Simulation summary

Compound & Symmetry & experiment & Functional & Remark & Calculated E$_{g}$ [eV] \\
\hline
C$_{10}$H$_{6}$AgNO$_{2}$ & P-1 & - & HSE06 & - & 3.02 \\
NiPdTe$_{3}$ & Pm & - & HSE06 & - & 0.00 \\
Ca$_{3}$Zn(SeO$_{3}$)$_{4}$ & I4$_{1}$/a & - & HSE06 & - & 5.80 \\
Sr$_{3}$Pd$_{7}$In$_{2}$ & R-3m & - & r2SCAN & - & 0.00 \\
PmZnSbO & P4/nmm & - & HSE06 & 4f levels left out & 0.88 \\
Cs$_{2}$BaZnF$_{6}$ & Fm-3m & - & r2SCAN & - & 6.01 \\
Ba$_{14}$Sn$_{3}$As$_{12}$ & R3 & - & HSE06 & - & 1.52 \\
La$_{2}$CuNpS$_{5}$ & Cmc2$_{1}$ & - & HSE06 & - & 0.00 \\
PrP$_{2}$ & P2$_{1}$/c & - & r2SCAN & 4f levels left out & 0.00 \\
C$_{16}$H$_{18}$N$_{4}$S$_{2}$ & P2$_{1}$/c & - & HSE06 & - & 3.03 \\
FeSCl$_{7}$ & P2$_{1}$/c & - & HSE06 & - & 3.64 \\
Nb6SnSb & Amm2 & - & r2SCAN & - & 0.00 \\
KSc5Se8 & C2/m & - & HSE06 & - & 1.87 \\
LaNiPuO$_{6}$ & P-31c & - & r2SCAN+U & - & 1.61 \\
Ca(SCN)$_{2}$ & C2/c & - & HSE06 & - & 4.59 \\
FePdPt & C2/c & - & HSE06 & - & 0.00 \\
tetragonal Na$_{3}$SbS$_{4}$ & P-42$_{1}$c & - & r2SCAN & - & 2.43 \\
Mg2FeRuO6 & R3 & - & HSE06 & - & 2.49 \\
K$_{2}$PbPuTe$_{4}$ & P2/m & - & HSE06 & - & 0.09 \\
Sc$_{3}$Ni$_{3}$Ga & Cmcm & - & r2SCAN & - & 0.00 \\
La$_{2}$RhCu$_{3}$Sb$_{4}$ & P-4m2 & - & HSE06 & - & 0.00 \\
Cs2BaSrF6 & P21/c & - & HSE06 & - & 8.10 \\
La$_{3}$Co & P6$_{3}$/mcm & La3Co (D0_11, Pnma): band gap = 0 eV (a metal, no gap) & r2SCAN & - & 0.00 \\
Ta$_{3}$I$_{7}$ & Cmce & - & r2SCAN+rVV10 & - & 0.92 \\